{"formula": "amorphous In-Ga-O with In:Ga = 2:1", "case": "O atom (bonded to 3 In and 1 Ga at 1.90 to 2.39 Å), defect-free, quenched sample 8", "xc": "r2SCAN with semicore states", "remark": "such values missed their lab check; a learned potential made the glass", "¹⁷O C_Q [MHz]": -3.40}
{"formula": "antipolar o-ZrO2 (Pbca) with 3.12% Zn cation substitution compensated by 1.56% vacancies on the O sublattice", "case": "clamped to the polar phase's (111) plane at +2% biaxial strain, in its own lowest orientation, one quasi-random Zr31ZnO63 cell", "xc": "DFT-PBEsol", "remark": "not checked against measurements", "shortest cell edge in the pseudocubic setting [angstrom]": 5.077, "intermediate pseudocubic lattice parameter [angstrom]": 5.115, "longest edge of the pseudocubic cell [angstrom]": 5.296}